When scheelite-type TcAgO₄ in I4₁/a, #88 is calculated with DFT-HSE06, the calculated band gap E_g is 2.55 eV.